{"formula": "GeMg₂", "case": "(111)-oriented slab, with a thickness of about 11 Å", "xc": "PBE0@PBE", "ionisation energy [eV]": 3.88}
{"formula": "monoclinic HfS₄Zr", "sg": "#14", "case": "(010)-oriented surface, thickness t = 6.3 Å", "xc": "DFT-PBEsol", "ionisation energy [eV]": 6.75}
{"formula": "monoclinic MoS₄W", "sg": "#6", "case": "freestanding sheet, 2 monolayers", "xc": "DFT-PBE", "remark": "doubtful", "ionisation energy [eV]": 5.36}
{"formula": "monoclinic N₅Sc₃Y₂", "sg": "#12", "case": "(100)-oriented surface, thickness t = 9.5 Å", "xc": "DFT (LDA)", "ionisation energy [eV]": 2.92}
{"formula": "monoclinic Si₃Sn", "sg": "#12", "case": "(100)-oriented surface, slab thickness 9.9 Å, H-passivated", "xc": "AM05", "ionisation energy [eV]": 4.56}
{"formula": "monoclinic PtS₄Sn", "sg": "#10", "case": "freestanding sheet, 3 monolayers", "xc": "DFT (LDA)", "ionisation energy [eV]": 6.14}
{"formula": "monoclinic BiSbSe₂Te", "sg": "#12", "case": "freestanding sheet, 2 monolayers", "xc": "PBE0@PBE", "ionisation energy [eV]": 5.77}
{"formula": "orthorhombic GeO₄Si", "sg": "#65", "case": "(100)-oriented surface, thickness t = 9.2 Å", "xc": "HSE06@PBE", "ionisation energy [eV]": 9.21}
{"formula": "Ga3Te2Se", "case": "sheet", "xc": "DFT-r2SCAN", "ionisation energy [eV]": 5.35}
{"formula": "Hf₂SSe₃", "case": "freestanding sheet", "xc": "DFT-HSE06", "ionisation energy [eV]": 6.24}
{"formula": "rhombohedral Bi₂Se₃", "sg": "#166", "case": "freestanding sheet, 1L nanosheet", "xc": "DFT (LDA)", "ionisation energy [eV]": 6.13}
{"formula": "2H-AsGa", "case": "(10-10)-oriented surface, thickness t = 13.9 Å", "xc": "DFT-PBEsol", "ionisation energy [eV]": 4.90, "experiment": "AsGa (F-43m): ionisation energy 5.5 eV (sum of gap and electron affinity)"}
{"formula": "orthorhombic BaI₂", "sg": "#62", "case": "(010)-oriented surface, thickness t = 10.9 Å", "xc": "DFT-r2SCAN", "ionisation energy [eV]": 6.99}
{"formula": "corundum-type Lu₂S₃", "case": "(0001)-oriented surface, thickness t = 9.0 Å", "xc": "AM05", "ionisation energy [eV]": 6.84}
{"formula": "cubic CaCl₂", "sg": "#225", "case": "(110)-oriented surface, thickness t = 9.4 Å", "xc": "DFT-r2SCAN", "ionisation energy [eV]": 6.61}
{"formula": "orthorhombic As₂BaCa₂", "sg": "#36", "case": "(100)-oriented surface, thickness t = 4.6 Å", "xc": "WC", "ionisation energy [eV]": 2.64}
{"formula": "Ga₆SSe₂Te₃", "case": "freestanding sheet", "xc": "HSE03", "remark": "doubtful", "ionisation energy [eV]": 5.93}
{"formula": "In₂Se₅", "case": "freestanding sheet", "xc": "HSE06@PBE", "ionisation energy [eV]": 5.91}
{"formula": "LaNaO₂", "case": "(110)-oriented slab, with a thickness of about 8 Å", "xc": "DFT-PBE", "ionisation energy [eV]": 3.38}
{"formula": "NbFeSb", "sg": "F-43m", "case": "(110) surface, 4.2 Å film", "xc": "DFT-r2SCAN", "remark": "doubtful", "ionisation energy [eV]": 4.14}
{"formula": "tetragonal O₄SiSn", "sg": "#113", "case": "(001)-oriented surface, thickness t = 11.9 Å", "xc": "DFT-PBEsol", "ionisation energy [eV]": 5.27}
{"formula": "orthorhombic GaInS₂", "sg": "#31", "case": "(100)-oriented surface, thickness t = 5.7 Å", "xc": "DFT-r2SCAN", "ionisation energy [eV]": 5.72}
{"formula": "antifluorite Ca₂Si", "case": "(111)-oriented surface, thickness t = 8.3 Å", "xc": "DFT-PBEsol", "ionisation energy [eV]": 2.87}
{"formula": "rhombohedral AlN₂Sc", "sg": "#166", "case": "(11-20)-oriented surface, thickness t = 7.6 Å", "xc": "DFT-PBE", "ionisation energy [eV]": 3.69}